PBEsol on HSE06 geometries run on baddeleyite (ZrO2), La substituting for Zr, charge +1, spin 1, about C1 symmetry, nucleus: Zr with 7 O at 2.03 to 2.45 Å, 2.06 Å from the atom with the most spin (remark: a lower, rearranged state exists; the isotropic part lacks core polarization) finished: axial ⁹¹Zr hyperfine coupling b (A∥ = a + 2b) = 0.32 MHz
DD-PBE0 on HSE06 geometries run on HfZrO4 (Pc), C on O's site, polar orthorhombic phase, Hf and Zr in alternate (001) planes, charge +3, spin 1/2, on the O site with 2 Hf and 2 Zr at a mean 2.19 Å, about C1 symmetry, nucleus: Zr with 6 O at 2.06 to 2.19 Å and 1 C at 2.32 Å, 2.32 Å from the atom with the most spin (remark: the isotropic part lacks core polarization) finished: axial ⁹¹Zr hyperfine coupling b (A∥ = a + 2b) = -5.82 MHz